Calculated properties

Q: What does HSE06 hybrid DFT give for the tetragonal Sc4Rh5In (110) surface (P4/mmm, tetragonal) (6.8 Å thin film)?
A: The calculated band gap is 0.00 eV.

Task: estimate the RS-DDH result for MgLi2SiSe2S2 (C2).
Answer: calculated band gap 4.30 eV

Task: estimate the DFT (PBEsol) result for Fe substituting for Sn (site 2 of 2) in HgZnSn2Sb4 (I-4) (1 in 8) (remark: doubtful: the moment doesn't fit the electron count, so bands are partly filled on this k-mesh).
Answer: net spin moment of the cell 2.73 μB and largest spin moment on one atom 2.305 μB

Task: estimate the r2SCAN+rVV10 result for monoclinic YIr3 (C2/m, monoclinic).
Answer: volume 17.4 Å³/atom

Q: What does DFT (PBEsol) give for rhombohedral TbTlSe2 (R-3m, rhombohedral)?
A: The calculated band gap is 0.00 eV.

Task: estimate the AM05 result for Al substituting for Ge (site 12 of 12) in SnGe12Si3 (Pm) (1 in 24) (remark: doubtful: it includes the strain energy of another functional's geometry).
Answer: substitution energy 0.54 eV

Q: What does SCAN give for monoclinic Mg6ZnAl (C2/m, monoclinic)?
A: The density of states within about 0.4 eV of the Fermi level is 0.374 states/eV per atom.

Task: estimate the rev-vdW-DF2 result for a freestanding sheet of monoclinic VSnS2Se2 (Pm, monoclinic) (layer number N = 1).
Answer: density of states within about 0.2 eV of the Fermi level 0.457 states/eV per atom, spin polarisation near the Fermi level 45.29 % and largest spin moment on one atom 0.786 μB

Q: What does DFT (PBEsol) give for a silicon atom occupying a gallium lattice site in monoclinic Ca2IrGaO6 (C2/m, monoclinic) (1 in every 4 substituted)?
A: The density of states within about 0.4 eV of the Fermi level is 0.484 states/eV per atom, the spin polarisation near the Fermi level is -23.88 %, the net spin moment of the cell is 5.317 μB and the largest spin moment on one atom is 0.592 μB.

Q: What does rMS-RPBEl give for the rhombohedral V4Mo3 (0001) surface (R-3m, rhombohedral) (12.4 Å thin film) (remark: doubtful: it includes the strain energy of another functional's geometry)?
A: The surface energy is 3.13 J/m2.

Task: estimate the HSE06 hybrid DFT result for neutral nitrogen at an interstitial site in hexagonal VWRh6 (P-6m2, hexagonal) (pure-element reservoirs, 24-atom supercell) (remark: doubtful: it includes the strain energy of another functional's geometry).
Answer: defect formation energy 1.29 eV

Q: What does DFT (PBEsol) give for a neutral S vacancy (site 1 of 3) in Ge8S3Se4Te (Cm) (48-atom cell)?
A: The mean outward shift of the defect site's first shell of neighbours is -0.092 Å and the largest shift of a host atom is 0.129 Å.

Task: estimate the DFT (PBEsol) result for orthorhombic Cu6AsPS4Se4 (Amm2, orthorhombic).
Answer: volume 18.8 Å³/atom

Task: estimate the HSE06 hybrid DFT result for a phosphorus atom occupying an oxygen lattice site (site 4 of 4) in tetragonal NaI3O8 (P-4, tetragonal) (dopant: P, 6.25%).
Answer: calculated widest gap near the Fermi level 1.539 eV, calculated gap between filled and empty levels 1.539 eV, net spin moment of the cell 1 μB and largest spin moment on one atom 0.535 μB

Q: What does rVV10 give for a freestanding sheet of orthorhombic VSe5 (Cmcm, orthorhombic) (N = 2 layers)?
A: The spin polarisation near the Fermi level is 31.91 % and the largest spin moment on one atom is 1.111 μB.

Q: What does r2SCAN meta-GGA give for trigonal InGa5P3As3 (P3m1, trigonal)?
A: The lattice constant a is 3.964 Å and the lattice constant c is 19.72 Å.

Q: What does HSE06 hybrid DFT give for a neutral Ba vacancy in BaCuCrTe3 (P21/m) (24-atom cell, from the pure elements) (remark: doubtful: it includes the strain energy of another functional's geometry)?
A: The defect formation energy is 4.54 eV.

Task: estimate the PET-OMat-S+D3(BJ) (machine-learned potential) result for the rhombohedral Na5HCl4 (11-20) surface (R-3m, rhombohedral) (5.8 Å thin film).
Answer: surface energy 0.49 J/m2

Task: estimate the HSE06+D3(BJ) result for a neutral O interstitial in Mo3VS6Se2 (P3m1) (36-atom cell) (remark: doubtful: the cells may differ in a second way, such as a distortion that only some of them made, so their differences needn't come from the stated change).
Answer: density of states within about 0.4 eV of the Fermi level 0.054 states/eV per atom, spin polarisation near the Fermi level 24.95 %, net spin moment of the cell 3.129 μB and largest spin moment on one atom 1.102 μB

Task: estimate the r2SCAN meta-GGA result for tetragonal Mn11FePt4Pd2Ni2 (I4mm, tetragonal) (remark: doubtful: it relaxed to a cell whose proportions differ from the given one's by over 8%).
Answer: energy of formation -0.39 eV/atom

Q: What does DFT (PBEsol) give for orthorhombic In2SeS (Pmn21, orthorhombic) (remark: doubtful: it relaxed to a cell whose proportions differ from the given one's by over 8%)?
A: The mean electron mass is 0.20 m_e.

Task: estimate the PET-OMat-S (machine-learned potential) result for the tetragonal Sc4AgCu (110) surface (P4/mmm, tetragonal) (6.9 Å thin film).
Answer: surface energy 0.96 J/m2

Task: estimate the HSE06 hybrid DFT result for monoclinic La4H11F (Cm, monoclinic).
Answer: volume 12.3 Å³/atom

Task: estimate the r2SCAN meta-GGA result for a platinum atom occupying a cobalt lattice site (next to 6 Al and 6 Co) in trigonal Co2Cu5Al5 (P3m1, trigonal) (dopant: Pt, 25%) (remark: doubtful: two programs disagree under PBEsol).
Answer: lattice constant c 24.26 Å

Q: What does PET-OMat-S (machine-learned potential) give for hexagonal LaYSc6 (P-6m2, hexagonal)?
A: The shear modulus (Hill average) is 20.93 GPa, the Young's modulus (Hill average) is 54.03 GPa, the elastic constant C11 is 67.25 GPa, the elastic constant C12 is 33.14 GPa, the elastic constant C13 is 25.70 GPa and the elastic constant C33 is 83.55 GPa.

Task: estimate the DFT (PBEsol) result for monoclinic BaCuCrTeS2 (P21/m, monoclinic).
Answer: net moment 0.50 μB/atom

Task: estimate the PET-MAD-S 1.6 (machine-learned potential) result for triclinic Be2SnSiSbAs3 (P1, triclinic).
Answer: bulk modulus 66 GPa

Task: estimate the vdW-DF2 result for MnCo8 (I4/mmm).
Answer: net moment 1.71 μB/atom

Q: What does DFT (PBEsol) give for the trigonal Fe2Ni7 (0001) surface (P-31m, trigonal) (18.1 Å thin film)?
A: The work function is 5.11 eV.

Q: What does HISS give for the (11-20) surface of SrNiF6 (R-3m) (3.6 Å film)?
A: The calculated band gap is 5.24 eV.

Task: estimate the MACE-MPA-0 (machine-learned potential) result for the (010) surface of Cs2K2OsO4 (C2/m) (6.4 Å film).
Answer: surface energy 0.24 J/m2

Task: estimate the r2SCAN-L result for an indium atom occupying a germanium lattice site in tetragonal Mg3Ge2 (P43212, tetragonal) (1 in every 16 substituted) (remark: doubtful: it includes the strain energy of another functional's geometry).
Answer: substitution energy 0.27 eV